## rhombohedral Si2CGe in R3m, rhombohedral, neutral C vacancy, simulation box of 28 atoms
rSCAN results
DOS within ~0.4 eV of E_F: 0.162 states/eV per atom

## LaPd2P2 in Fmmm
LAK results
DOS within ~0.4 eV of E_F: 0.290 states/eV per atom

## Ti3WSi8 in Pm
RPBE results
DOS within ~0.4 eV of E_F: 0.420 states/eV per atom

## orthorhombic Hf3TaSi8 in C222, orthorhombic, neutral Ta antisite on the Hf site (next to 4 Hf and 10 Si), simulation box of 24 atoms
DFT-PBE results
DOS within ~0.4 eV of E_F: 0.257 states/eV per atom

## trigonal ordered Hf0.6Zr0.4STe in P3m1, trigonal
r2SCAN+D3(BJ) results
remark: doubtful
DOS within ~0.4 eV of E_F: 0.166 states/eV per atom

## tetragonal LaCu2Ge2 in I4/mmm, tetragonal, neutral La vacancy, simulation box of 25 atoms
DFT-r2SCAN results
DOS within ~0.4 eV of E_F: 0.328 states/eV per atom

## A15 Nb3Ga
DFT (LDA) results
DOS within ~0.4 eV of E_F: 1.290 states/eV per atom

## orthorhombic ZrW6 in Fmmm, orthorhombic
DFT-PBEsol results
DOS within ~0.4 eV of E_F: 0.556 states/eV per atom

## ordered W0.5Mo0.5Te2, sheet
WC results
DOS within ~0.4 eV of E_F: 0.255 states/eV per atom

## hexagonal BaAl2P2 in P63/mmc, hexagonal, As dopant on a P site, 1 in every 12 substituted
DFT-PBE results
DOS within ~0.4 eV of E_F: 0.099 states/eV per atom

## tetragonal Co2NiSi6 in I4/mmm, tetragonal, Pt dopant on a Ni site, 1 in every 5 substituted
DFT (LDA) results
DOS within ~0.4 eV of E_F: 0.255 states/eV per atom

## monoclinic ordered W0.75Mo0.25Si2 in P2/m, monoclinic, Al dopant on a Si site (site 4 of 4), 1 in every 16 substituted
DFT-PBEsol results
remark: doubtful
DOS within ~0.4 eV of E_F: 0.181 states/eV per atom

## GaAlNP in Pm, C substituting for N (next to 3 Al and 1 Ga), 1 in 8
DFT-PBEsol results
DOS within ~0.4 eV of E_F: 0.100 states/eV per atom

## Sn5Ge3Si2 in Cm, In substituting for Sn (next to 4 Sn), 1 in 15
DFT (LDA) results
DOS within ~0.4 eV of E_F: 0.118 states/eV per atom

## Fe3Rh3SiGe2 in P-6
DFT-PBEsol results
DOS within ~0.4 eV of E_F: 0.810 states/eV per atom
spin polarization near E_F: -60.81 %
maximum site-projected spin moment: 2.609 μ_B

## beta-Nb2N
DFT-r2SCAN results
DOS within ~0.4 eV of E_F: 0.396 states/eV per atom